First-principles data

| compound | symmetry | system | theory | work function [eV] |
|---|---|---|---|---|
| Ba₃CuGa₂(111) surface | C2/c | - | DFT (r2SCAN) | 1.84 |
| NbW₄(011̄5) surface | R3̄m | - | DFT (r2SCAN) | 4.71 |
| ZrNi₂Rh(221) surface | Cmcm | - | DFT (r2SCAN) | 4.27 |
| Nb₄CoSi(201) surface | P4/mcc | treated as non-magnetic | DFT-PBEsol | 4.06 |